Calculated properties

Compound & Space group & Case & Theory & Remark & Result \\
\hline
TiCoCu$_2$ & Pmmm & under uniaxial strain of +1.5% in the [100] direction & MACE-MPA-0 (machine-learned potential) & - & strain energy E$_s$ 0.816 meV atom⁻¹; uniaxial normal stress (compression negative) 1.349 GPa \\
Ga$_2$PAs & Cm & (100) biaxial strain, ε = -2% & DFT-LDA & - & average electron effective mass 0.35 m_e \\
As$_4$S$_3$Se$_3$ & Cm & (100) biaxial strain, ε = -2.25% & PBE+D3(BJ) & - & longest As bond length in the first coordination shell 2.777 Å; lattice strain perpendicular to the (100) planes 1.604 % \\
Ga$_2$AlN$_3$ & I-4m2 & - & GGA-PBE & - & isotropic shear modulus μ (Hill approximation) 108.1 GPa; Young's modulus (Voigt–Reuss–Hill average) 269.9 GPa; elastic stiffness coefficient c$_{11}$ 356.4 GPa; elastic stiffness coefficient c$_{12}$ 44.44 GPa; elastic stiffness coefficient c$_{13}$ 136.8 GPa \\
Cr$_3$Co$_2$ZnO$_8$ & R-3m & - & PBE+U & - & a 5.987 Å; c-axis lattice parameter 14.62 Å \\
SrSnZr2O6 & P4/mmm & - & GGA-PBEsol & - & atomic volume 14.1 Å³ per atom \\
MgBi$_2$O$_5$ & Cmcm & - & GGA-PBE & doubtful: it includes the strain energy of another functional's geometry & heat of formation -1.34 eV atom⁻¹ \\
Ca$_2$Pr$_3$FeAl$_8$ & R3m & - & GGA-PBE & - & a 5.655 Å; c-axis lattice parameter 34.38 Å \\